Computed values

crystal & symmetry & system & theory & remark & result \\
\hline
the reaction Ru(C2H5)Cp(CO)* → Ru(C2H5)(Cp)* + CO* on Ru(0001) & - & - & harmonic transition-state theory on optB88-vdW//rev-vdW-DF2 & the same calculation in rev-vdW-DF2 missed its lab check on barriers & log10 of the forward rate constant in s⁻¹ at 200 °C 12.3; log10 of the forward rate constant in s⁻¹ at 300 °C 12.6; log10 of the forward rate constant in s⁻¹ at 400 °C 12.7; log10(k_rev/s⁻¹) at 300 °C, per site at unit coverages 9.3 \\
Si-Si oxidation in the SiH2(SiH3)-SiH3 silicon cluster model by HOCl(aq) & - & one-step oxidation, [etchant] = 1 M, 3 extra explicit H2O & PBE0-D3(BJ)/SMD//B3LYP-D4 & this method missed its lab check; the change with temperature is unreliable & lg(k/s⁻¹) per bond from Eyring theory at 80 °C and c(etchant) = 1 mol/L -3.0 \\
cubic boron arsenide & - & Se_As & r2SCAN with HSE06 band edges & a further charge may be stable; this method missed its lab check & highest stable defect charge state 1 e; lowest stable charge state 0.00 e \\
reactant complex of the gas-phase oxidative addition Ir(acac) + HCl → IrH(acac)Cl & - & singlet; acac: acetylacetonate & ωB97X-D3(BJ) & - & Cl–H separation for the bond that undergoes scission in the reaction 1.29 Å; MBO(Cl–H) for the bond broken during the reaction 0.93; distance between the Ir and Cl atoms that become bonded in the reaction 2.35 Å; Mayer bond order of the Ir–Cl bond formed in the reaction 0.50; distance between the Ir and H atoms that become bonded in the reaction 2.80 Å; Mayer bond order of the Ir–H bond formed in the reaction 0.00 \\
cubic yttrium oxide & - & W_i & r2SCAN with HSE06 band edges & a lower state may be missing; an unsure finite-size correction; a charge may not be stable & ZPL energy for hole capture by the +2 charge state 3.14 eV; relaxation energy for hole capture in charge state +2 0.87 eV; average phonon energy ⟨ħω⟩ for hole trapping at a defect of charge +2 60 meV; S (Huang–Rhys, lower bound) for h⁺ capture at q = +2 14.6; ΔEb (classical, nonradiative hole capture, q = +2) 1.49 eV; emission FWHM at 300 K for hole capture in charge state +2 0.59 eV \\
Al2O3(0001) (α phase, clean surface) & - & N atom (in C4H12NSi; bonded to 2 C and Si, and to Al of the surface) of the adsorbed product of the step SiMe2(NMe2)2 → SiMe2(NMe2)* + NMe2*, adsorbate coverage of 0.73 per nm² & r2SCAN on r2SCAN+rVV10 geometries & the product may have lower forms & Q_Bader of N (ground state) -1.58 e; Bader charge on core-ionised N, counting the hole's positive charge -1.37 e; adsorbate Bader electron gain in the core-hole state (overstates charge transfer) 0.14 \\
NbAl3 & I4/mmm & H trapped at a vacancy of Nb, H next to 4 Al & r2SCAN+rVV10 on rescaled r2SCAN geometries & not checked against measurements & interstitial H–vacancy binding energy without zero-point correction (positive = attractive) 0.21 eV; trapping energy of interstitial hydrogen at the vacancy (positive if trapping is favourable, including r2SCAN zero-point energy) 0.26 eV \\
amorphous In-Ga-Zn oxide (In:Ga:Zn = 3:1:2) & - & H atom (neighbours Zn at 1.71 Å (which has 3 O), In at 2.07 Å (5 O); nearest O at 2.64 and 2.65 Å) at an O vacancy holding one H (charge +1; as H on metal; the missing O was bonded to 2 In, 1 Ga and 1 Zn; nearest metals Zn at 2.0 Å, In at 2.1 Å, Ga at 2.3 Å, In at 2.5 Å and Zn at 3.2 Å) & r2SCAN & such values missed their lab check, which had only other elements; a learned potential made the glass & nuclear quadrupole coupling constant C_Q of ²H 0.032 MHz; electric field gradient asymmetry parameter 0.67 \\
layered hexagonal ZnO alloyed with Li and In (4.17% and 4.17% of the cation sublattice, respectively), flat layers imposed & - & zero pressure, one Zn44Li2In2O48 SQS & HSE06 on r2SCAN+rVV10 geometries & not checked against measurements & total energy difference with respect to the wurtzite phase 110.3 meV per formula unit \\
bare (110) face of InP & - & Cl atom (bonded to In of the surface) of the adsorbed product of the step MoO2Cl2 → MoO2Cl* + Cl*, adsorbate coverage of 0.68 per nm² & r2SCAN ΔSCF on r2SCAN+rVV10 geometries & not checked against measurements; the product may have lower forms & EB(Cl 2p3/2) − EB(Cl 2p3/2, Cl bonded to Mo in MoO2Cl2 gas) -3.91 eV; initial-state Cl 2p3/2 chemical shift referenced to Mo-bonded Cl in the free MoO2Cl2 molecule -2.16 eV; final-state effect on the Cl 2p3/2 core-electron binding energy shift from Cl bonded to Mo in gaseous MoO2Cl2 -1.75 eV \\
β-Si3N4(0001) with 6.0 NH2 and 6.0 NH per nm² & - & band of the bend of NH bonded to two Si (one mode per cell) at the reacting site after the step N-H* + SiMe3Cl → N-SiMe3* + HCl, 1.5 nm² cell & r2SCAN+rVV10 & such values missed their lab check in r2SCAN+rVV10; the product may have lower forms & ν̃_harm 1274 1/cm \\
aqueous [TiO(H2PO4)(H2O)4]⁺ & - & distorted octahedral, singlet, ligand bound by 1 phosphoryl O, protonated at phosphoryl O ×2; ligand, in any protonation state: phosphate & ωB97M-V/SMD//B3LYP-D4 with no outer waters & - & Wiberg bond order from Ti to the ligand's phosphoryl O 0.60; Ti–O(oxo) WBI 2.07; min. Ti–O(aqua) Wiberg bond order (WBO) 0.10; largest Ti–water Wiberg bond order 0.39 \\
H/fcc Cu(111) (ordered, one H atom per 1×1 cell) & - & p(1×1) cell & PBEsol + Boltzmann transport & the same calculation in r2SCAN missed its lab check; the layer's order was imposed; the layer has no moiré or disorder to scatter from & diffusivity of surface scattering, 1 - p (0 if perfectly specular) 0.199; surface-scattering contribution to the resistivity–thickness product per surface, thick-film limit 2.30 μΩ cm nm \\
(Sr, W)-codoped t-ZrO2 (P42/nmc) with dopants on 3.12% and 3.12% of cation sites, respectively & - & zero pressure, one Zr30SrWO64 SQS & r2SCAN & not checked against measurements & pseudocubic short-axis length 5.107 Å; intermediate pseudocubic lattice constant 5.114 Å; largest pseudocubic lattice parameter 5.265 Å \\
NiSi (nickel monosilicide) & Pnma, orthorhombic & freestanding nanowire (growth direction [010], diameter 0.6 nm), wire stoichiometry Ni4Si4, 8 atoms in the 1D unit cell & RPBE on rescaled r2SCAN geometries & this method missed its lab check on elements' work functions & electron work function 4.41 eV \\
amorphous SiO2 with 4.1 OH per 100 Å² of surface & - & reaction O-H* + MoO2Cl2 → O-MoO2Cl* + HCl at a full inhibitor layer of acetylacetone (enol) (bound by Hacac → C5H7O2* + H*; 0.7 per nm²), slab cell with a surface area of 1.45 nm² & r2SCAN+rVV10 & one patch of a glass that a learned potential made; the slab has a lower form & q_Bader of the reacting H atom at the transition state 0.50 e; q_Bader of the reacting Mo atom at the transition state 2.62 e; q_Bader of the reacting Cl atom at the transition state -0.54 e \\
Al4Ca & I4/mmm & - & r2SCAN+SOC & not checked against measurements & total Fermi surface area, summed over both spins 15.8 Å⁻²; vF (Fermi-surface average) 8.50 ×10⁵ m/s; electronic density of states at the Fermi energy, N(EF) 0.274 states/(eV atom) \\
the gas-phase oxidative addition Ru(cymene) + SiH2Cl2 → Ru(SiH2Cl)(cymene)Cl & - & cymene: p-cymene & ωB97X-D3(BJ) & - & r(Si-Cl) for the reacting bond of reactant 2 2.04 Å; Mayer bond order of the reacting Si-Cl bond in the second reactant 1.18; Hirshfeld charge on Si in the second reactant 0.35 e \\
O_i in amorphous InGaZnO4 generated with a cooling rate of 3 K/ps & - & at a site where it rests at charge 0 as a peroxide ion, with O bonded to Ga at 1.98 Å, In at 2.39 Å, In at 2.48 Å, and O bonded to Zn at 2.09 Å, Zn at 2.12 Å, Ga at 2.13 Å, Fermi level at the conduction band minimum, against ½O2 & HSE06 (relaxed in HSE06) & a learned potential made the glass; not checked against measurements, and a related check on crystals missed; one site in one model & ΔEf (charge 0) 0.87 eV; ΔEf (charge -1) 0.56 eV \\
the gas-phase dissociative ionization e⁻ + TeO2(OH) → TeO(OH) + O⁺ + 2 e⁻ & - & - & r2SCAN-D4//ωB97X-D3(BJ) & not checked against measurements & thermochemical threshold at 0 K 16.38 eV \\
clean AlN(10-10) surface & - & reaction In(CH3)3(g) → In(CH3)2* + CH3* (dissociative adsorption; In(CH3)2 goes to the N atom and CH3 to the Al atom) at two top atoms that surface each other across a trough (bare Al and bare N), lateral cell area of 1.23 nm² & rev-vdW-DF2//r2SCAN+rVV10 & not checked against measurements & adsorption energy of the reactant before it reacts (negative values mean binding) -1.98 eV; overall reaction energy, from the separated reactants to the product -2.20 eV \\
gaseous MoFCl5 & - & name: pentachlorofluoromolybdenum & ωB97X-D3(BJ) & - & molybdenum–fluorine distance 1.840 Å; minimum center–ligand bond length r(Mo–Cl) 2.245 Å; longest Mo(center)–Cl(ligand) distance 2.262 Å; Cl-Mo-Cl bond angle (min.) 90 degrees; largest angle subtended at Mo by two Cl atoms 177 degrees; minimum bond angle θ(Cl–Mo–F) 88 degrees \\
AlHMe2 adsorbed on hydroxylated monoclinic ZrO2(-111), with 4.5 bridging OH per nm² & - & 0.75 intact molecules per nm² & r2SCAN+rVV10 in VASP & not checked against measurements; counts from the monomer, though the vapour can be largely dimers; a bond of the surface opens & adsorbate binding energy Eb (more negative = stronger binding) -2.71 eV \\
surface decomposition of SiCl2I2* to SiClI2* + Cl* on the Si termination of NiSi2(111) & - & - & harmonic transition-state theory on r2SCAN+rVV10//rev-vdW-DF2 & the same calculation in rev-vdW-DF2 missed its lab check on barriers; a lower path, on which other bonds change too, may exist & log10 of the forward rate constant in s⁻¹ at 200 °C 2.1; log10 of the forward rate constant in s⁻¹ at 300 °C 4.1; log10 of the forward rate constant in s⁻¹ at 400 °C 5.5; log10(k_rev/s⁻¹) at 300 °C, per site at unit coverages -7.4; log10 of the reactive sticking probability at 300 °C -8.3 \\